| Formula | Symmetry | Theory | Raman shift Δν̃ of the most intense peak [1/cm] | Percent area of the most intense Raman band | Raman efficiency dS/dΩ of the most intense line [×10⁻⁹ per cm per sr] | sum of the scattering efficiencies of all Raman lines [×10⁻⁹ per cm per sr] | Mean optical dielectric constant |
|---|---|---|---|---|---|---|---|
| Mg₂TeS | R3m, No. 160 | r2SCAN+rVV10 and r2SCAN | 266 | 36 | 95 | 260 | 4.50 |
| PdBaNaH₃ | P6₃/mmc, No. 194 | r2SCAN | 1564 | 56 | 540 | 970 | 5.51 |
| Bi7Ta3O18 | P1 | r2SCAN | 97 | 3 | 120 | 3300 | 5.67 |
| SnZn₂SiN₄ | I4̄, No. 82 | r2SCAN | 600 | 73 | 790 | 1100 | 5.69 |